Calculated properties

* single zinc atom substituted into the titanium lattice 4.5 Å beneath the (0001) face: rev-vdW-DF2 (remark: magnetic, but relaxed without spin) height of Zn above the clean surface's top atoms -4.51 Å, displacement of Zn from the lattice site 0.02 Å, distance from Zn to the nearest Ti 2.82 Å, Bader charge of Zn -1.17 e, largest displacement of a host atom 0.07 Å
* Zn_Ti in TiSi(210) (Si/Ti-terminated, site depth 3.1 Å), axis convention b < c < a: rev-vdW-DF2 height of Zn above the clean surface's top atoms -2.60 Å, displacement of Zn from the lattice site 0.56 Å, distance from Zn to the nearest Si 2.55 Å, distance from Zn to the nearest Ti 2.68 Å, Bader charge of Zn 0.10 e, largest displacement of a host atom 0.37 Å